Simulation summary

formula, symmetry, functional, result
Cs5P2I, I4/mcm, r2SCAN+rVV10 shifted to the HSE06 gap, refractive index at 589 nm (across c) 2.57; refractive index at 589 nm (along c) 2.64
KAgZn2Cl6, C2/c, r2SCAN+rVV10 shifted to the HSE06 gap, refractive index at 589 nm (at 40° from a) 1.72; refractive index at 589 nm (along b) 1.73; refractive index at 589 nm (at 49° from c) 1.75